At the PET-OMat-S (machine-learned potential) level, the W-Ni compound W6Ni7 in R-3m shows a lowest optical-branch frequency at the BZ center (negative for an imaginary mode) of 81.21 1/cm. At the SevenNet-l3i5+D3(BJ) (machine-learned potential) level, HfP2O6F2 in P-3m1 shows a lowest optical-branch frequency at the BZ center (negative for an imaginary mode) of 45.50 1/cm. According to LDA, Ba4BiTe2I in I4/mmm has a lowest optical-branch frequency at the BZ center (negative for an imaginary mode) of 35.29 1/cm. According to PBEsol, Na2InGaS4 in Amm2 has a lowest optical-branch frequency at the BZ center (negative for an imaginary mode) of 36.73 1/cm, a relative permittivity εr (electronic contribution, averaged over directions) of 4.597 and a n_avg (long-wavelength limit, mean over directions) of 2.144. According to SevenNet-0 (machine-learned potential), Mn5CoSi6 (manganese cobalt silicide) in Immm (remark: not the ground state) has a lowest optical-branch frequency at the BZ center (negative for an imaginary mode) of 35.51 1/cm. According to PET-OMat-S (machine-learned potential), Na2AgAuSe2 (sodium silver gold selenide) in P-6m2 has a lowest optical-branch frequency at the BZ center (negative for an imaginary mode) of 17.99 1/cm. At the PBEsol level, Li2HCl in R-3m (+1% biaxial strain in the (0001) plane) shows a lowest optical-branch frequency at the BZ center (negative for an imaginary mode) of 224.5 1/cm. At the MACE-MPA-0 (machine-learned potential) level, the Au-Al compound Au5Al3 in P4/mmm shows a lowest optical-branch frequency at the BZ center (negative for an imaginary mode) of 24.44 1/cm.